Compound, Space group, Case, Functional, Mean outward shift of the defect site's first shell of neighbours [Å], Largest shift of a host atom [Å]
CoCuSn₂, P-3m1, "neutral V(Co) defect, 36-atom cell", PBEsol, -0.011, 0.047
Ge₂InSbTe₅, P3m1, "neutral Sb(Te) defect (site 5 of 5), 36-atom cell", rVV10, -0.059, 0.120
KRbSn₂O₃, R-3m, "neutral V(Sn) defect, 28-atom cell", PBEsol, 0.231, 0.512
HgZnS₂, P3m1, "neutral Hg(Zn) defect (site 2 of 3), 36-atom cell", PBE, 0.179, 0.227
TiIrO₄, Cmmm, "neutral V(O) defect (next to 1 Ir and 2 Ti), 24-atom cell", r2SCAN, -0.026, 0.513
Cd₆S₃Se₂Te, Cm, "neutral V(S) defect (site 1 of 3), 36-atom cell", LDA, -0.182, 0.794
LiCrAsBr, P3m1, "neutral V(As) defect, 36-atom cell", PBE, 0.216, 0.265
In2O3, Pbca, "neutral In vacancy (site 1 of 2), 40-atom cell", r2SCAN, 0.191, 0.407